formula & symmetry & case & functional & atomic volume [Å3/atom] \\
\hline
scandium hafnium indium carbide Sc2HfInC & #123 & uniaxial [110] strain of +1.5% & HISS+SOC & 18 \\
Au2Al intermetallic & #225 & - & LDA & 18 \\
zirconium molybdenum nitride ZrMoN & #129 & uniaxial [110] strain of -1% & PET-OMat-S (machine-learned potential) & 13 \\
strontium aluminum gold sulfide SrAlAuS3 & #63 & - & HSE06 & 22 \\
lutetium indium selenide Lu2InSe & #166 & - & PET-MAD-S 1.6 (machine-learned potential) & 24 \\
InGaAlSb3 & Cm & - & MACE-MPA-0 (machine-learned potential) & 32 \\
NaBa4AuC2O10 & #121 & under an applied pressure of 12 GPa & r2SCAN+rVV10 & 13 \\
Ni4Ga4SiGe & C2/m & - & PBEsol & 13 \\
HfSn2SSe5 & #156 & - & r2SCAN+D3(BJ) & 26 \\
CaSWO6 & #143 & - & rMS-RPBEl & 15 \\
calcium vanadium zinc fluoride CaVZnF6 & #149 & - & r²SCAN & 13 \\
Ni3In2Ge & P6/mmm & -1.6% biaxial strain in the (11-20) plane & HSE06 & 16 \\